DFT results

Ti in place of one Cu atom 1.2 Å below the Cu(110) surface
functional: rev-vdW-DF2
remark: this method missed its lab check on pure metals
substitution energy E_sub (Ti on the Cu site, elemental solid reference states): 0.13 eV
segregation energy ΔE_seg referenced to a like site 3.7 Å beneath the surface (negative values favour this site): -0.08 eV

Ga in place of one Ta atom in the top plane of the Ta(110) surface
functional: rev-vdW-DF2
remark: this method missed its lab check on pure metals
substitutional incorporation energy (Ga source: gaseous GaH3 minus 3/2 H2, Ta sink: crystalline Ta): -2.43 eV
segregation energy ΔE_seg referenced to a like site 4.6 Å beneath the surface (negative values favour this site): -0.69 eV

IrAl(110) slab with one Sb atom substituted at the Ir site 4.4 Å below its Al/Ir-terminated surface
functional: BEEF-vdW on rescaled rev-vdW-DF2 geometries
remark: the same calculation in rev-vdW-DF2 missed its lab check on pure metals
substitutional incorporation energy (Sb source: gaseous SbH3 minus 3/2 H2, Ir sink: crystalline Ir): 3.40 eV

Br in place of one Si atom in the top plane of the Si-terminated TaSi2(10-12) surface, Br relaxes off the site
functional: BEEF-vdW on rescaled rev-vdW-DF2 geometries
remark: the same calculation in rev-vdW-DF2 missed its lab check on pure metals
substitution energy ΔE_sub (Br source: HBr gas minus 0.5 H2, Si sink: solid Si): -0.86 eV
segregation energy ΔE_seg referenced to a like site 4.2 Å beneath the surface (negative values favour this site): -4.63 eV

Mo3Si(110) slab with one Ni atom substituted at the Mo site 2.4 Å below its Si-terminated surface
functional: RPBE on rescaled rev-vdW-DF2 geometries
remark: the same calculation in rev-vdW-DF2 missed its lab check on pure metals
substitutional incorporation energy of Ni from its ferromagnetic elemental solid, with the displaced Mo placed in solid Mo: 0.65 eV
segregation energy ΔE_seg referenced to a like site 4.1 Å beneath the surface (negative values favour this site): -0.43 eV

Si in place of one Co atom in the top plane of the Co/Si-terminated CoSi2(110) surface
functional: BEEF-vdW on rescaled rev-vdW-DF2 geometries
remark: the same calculation in rev-vdW-DF2 missed its lab check on pure metals
Si_Co defect formation energy (μ_Si from solid Si, μ_Co from ferromagnetic bulk Co): 0.65 eV
segregation energy ΔE_seg referenced to a like site 3.8 Å beneath the surface (negative values favour this site): -1.22 eV

single Ge-for-Mo substitution 1.2 Å deep in the Si-terminated (10-11) slab of hexagonal MoSi2, Ge relaxes off the site
functional: r2SCAN+rVV10 on rescaled rev-vdW-DF2 geometries
remark: the same calculation in rev-vdW-DF2 missed its lab check on pure metals
substitution energy E_sub (Ge on the Mo site, elemental solid reference states): 2.41 eV
segregation energy ΔE_seg referenced to a like site 4.6 Å beneath the surface (negative values favour this site): -2.64 eV

Ag in place of one W atom 3.1 Å below the W(100) surface
functional: BEEF-vdW on rescaled rev-vdW-DF2 geometries
remark: the same calculation in rev-vdW-DF2 missed its lab check on pure metals
substitution energy E_sub (Ag on the W site, elemental solid reference states): 2.73 eV
segregation energy ΔE_seg referenced to a like site 4.6 Å beneath the surface (negative values favour this site): -0.04 eV

Ti in place of one Sc atom in the top plane of the Sc-terminated ScSi(010) surface, axes c < a < b
functional: r2SCAN+rVV10 on rescaled rev-vdW-DF2 geometries
remark: the same calculation in rev-vdW-DF2 missed its lab check on pure metals
substitution energy E_sub (Ti on the Sc site, elemental solid reference states): 0.87 eV
segregation energy ΔE_seg referenced to a like site 4.8 Å beneath the surface (negative values favour this site): 0.36 eV

C in place of one Ni atom 0.5 Å below the Ni/Si-terminated NiSi(111) surface, axes b < a < c, C relaxes off the site
functional: rev-vdW-DF2
remark: this method missed its lab check on pure metals
substitution energy with C referenced to gas-phase CH4 minus 2 H2 and Ni to ferromagnetic bulk Ni: 3.21 eV
segregation energy ΔE_seg referenced to a like site 4.0 Å beneath the surface (negative values favour this site): -0.74 eV

Ag at an Ti site in a-Ti38B25N37, mean over sites
functional: RPBE on r2SCAN geometries
remark: not checked against measurements; a learned potential made the glass
E_sub with μ_Ag and μ_Ti set to the bulk elements: 3.86 eV

Al in place of one Ti atom 1.3 Å below the Si-terminated C49-TiSi2(021) surface, axes a < c < b, Al relaxes off the site
functional: r2SCAN+rVV10 on rescaled rev-vdW-DF2 geometries
remark: the same calculation in rev-vdW-DF2 missed its lab check on pure metals; the real surface would probably be partly covered by its own adatoms
substitution energy E_sub (Al on the Ti site, elemental solid reference states): 2.48 eV